First-principles data

gaseous In(hmds)3, hmds: bis(trimethylsilyl)amido by PBE0-D3(BJ) -> In-N distance (centre to ligand) 2.057 Å, intrinsic atomic orbital charge on the central In 1.10 e, Bader charge on the central In 1.68 e